First-principles data

Formula, Case, Method, Remark, 0 K thermochemical threshold energy [eV]
gas-phase dissociative electron attachment e⁻ + WCl5(OSiMe3) → WCl5⁻ + OSiMe3, -, B2GP-PLYP-D3(BJ)//ωB97X-D3(BJ), not checked against measurements, 0.65
the gas-phase dissociative electron attachment e⁻ + Zr(OMe)4(OMe2) → Zr(OMe)3(OMe2) + OCH3⁻, -, ωB97M-V//ωB97X-D3(BJ), not checked against measurements, 3.36
gas-phase ion-pair formation e⁻ + As(NMe2)2 → As(NMe2)⁻ + NMe2⁺ (rearranged) + e⁻, -, CCSD(T)//ωB97X-D3(BJ), not checked against measurements, 7.26
"gas-phase electron–GeCl4(NH3) collision process yielding the GeCl3(NH3)⁺ fragment ion, a neutral Cl atom and 2 free electrons", -, CCSD(T)//ωB97X-D3(BJ), not checked against measurements, 9.80
gas-phase dissociative ionization e⁻ + MnCp(CO)(PH3) → MnCp(CO) + PH3⁺ + 2 e⁻, -, PBE0-D3(BJ)//ωB97X-D3(BJ), not checked against measurements; a ground state's spin is unsure, 10.32
gas-phase dissociative ionization e⁻ + Mo(NtBu)(NMe2)2 → Mo(NtBu)(NMe2) + NMe2⁺ (rearranged) + 2 e⁻, -, PBE0-D3(BJ)//ωB97X-D3(BJ), not checked against measurements; a ground state's spin is unsure, 8.75
gas-phase dissociative electron attachment e⁻ + SbCl2(OtBu) → SbCl2 + OtBu⁻, -, ωB97M-V//ωB97X-D3(BJ), not checked against measurements, 1.32
gas-phase dissociative electron attachment e⁻ + Se(OH)(OtBu) → Se(OtBu)⁻ + OH, -, CCSD(T)//ωB97X-D3(BJ), not checked against measurements, 1.06
gas-phase dissociative ionization e⁻ + W(CO)5(thf) → W(CO)4(thf)⁺ + CO + 2 e⁻, thf: tetrahydrofuran, r2SCAN-D4//ωB97X-D3(BJ), not checked against measurements, 9.02
gas-phase dissociative ionization e⁻ + ZrH(vinyl)3 → Zr(vinyl)3⁺ (rearranged) + H + 2 e⁻, -, ωB97M-V//ωB97X-D3(BJ), not checked against measurements, 8.69
gas-phase dissociative electron attachment e⁻ + TaCl3(OiPr)2 → TaCl2(OiPr)2⁻ + Cl, -, ωB97M-V//ωB97X-D3(BJ), not checked against measurements, 2.84
gas-phase dissociative electron attachment e⁻ + GaH2(hmds) → GaH2 + hmds⁻, hmds: bis(trimethylsilyl)amido, ωB97M-V//ωB97X-D3(BJ), not checked against measurements, 1.50
gas-phase dissociative electron attachment e⁻ + La(NMe2)3 → La(NMe2)2 + NMe2⁻, -, PBE0-D3(BJ)//ωB97X-D3(BJ), not checked against measurements, 2.85
gas-phase dissociative ionization e⁻ + GeCl2(OEt) → GeCl2 + OEt⁺ (rearranged) + 2 e⁻, -, CCSD(T)//ωB97X-D3(BJ), not checked against measurements, 8.08
OAc⁻ + Cr(OAc)2 fragmentation channel in DEA to gaseous Cr(OAc)3, -, ωB97M-V//ωB97X-D3(BJ), not checked against measurements, 0.39
gas-phase dissociative electron attachment e⁻ + Sc(NH2)(NEtMe)2 → Sc(NH2)(NEtMe)⁻ + NEtMe, -, B2GP-PLYP-D3(BJ)//ωB97X-D3(BJ), not checked against measurements, 3.21
gas-phase ion-pair formation e⁻ + Sn(hmds)(OH) → Sn(OH)⁺ + hmds⁻ + e⁻, hmds: bis(trimethylsilyl)amido, r2SCAN-D4//ωB97X-D3(BJ), not checked against measurements, 7.68
the gas-phase dissociative ionization e⁻ + Mn(CF3)(CO)5 → Mn(CF3)(CO)4 + CO⁺ + 2 e⁻, -, r2SCAN-D4//ωB97X-D3(BJ), not checked against measurements, 15.50
gas-phase dissociative ionization e⁻ + YCl3(py) → YCl2(py)⁺ (rearranged) + Cl + 2 e⁻, py: pyridine, PBE0-D3(BJ)//ωB97X-D3(BJ), not checked against measurements, 10.78
gas-phase dissociative electron attachment e⁻ + Mn(EtCp)(OH) → Mn(OH)⁻ + EtCp, -, r2SCAN-D4//ωB97X-D3(BJ), not checked against measurements, 2.26
gas-phase dissociative electron attachment e⁻ + Co(iPr-amd)2 → Co(iPr-amd) + iPr-amd⁻, "iPr-amd: N,N'-diisopropylacetamidinato", B2GP-PLYP-D3(BJ)//ωB97X-D3(BJ), not checked against measurements; spin-contaminated; an electronic state is unsure, 2.81
gas-phase dissociative ionization e⁻ + Zr(NMe2)(OH)2 → Zr(OH)2 + NMe2⁺ (rearranged) + 2 e⁻, -, CCSD(T)//ωB97X-D3(BJ), not checked against measurements; a ground state's spin is unsure, 9.91
the gas-phase ion-pair formation e⁻ + BMe2(tBu) → BMe2⁺ + tBu⁻ + e⁻, -, CCSD(T)//ωB97X-D3(BJ), not checked against measurements, 10.12
gas-phase dissociative electron attachment e⁻ + Y(vinyl)3 → Y(vinyl)2 + C2H3⁻, -, r2SCAN-D4//ωB97X-D3(BJ), not checked against measurements, 2.83